Simulation summary

Compound & Theory & Remark & Sample-to-sample σ of the diffusion activation energy E$_a$(D), charge +2, temperature range 100–400 °C [eV] \\
\hline
oxygen vacancy in amorphous In–Zn–O (In:Zn = 5:1) & HSE06 (relaxed in HSE06) + transition-state theory with r2SCAN prefactors & a learned potential made the glass; not checked against measurements & 0.20 \\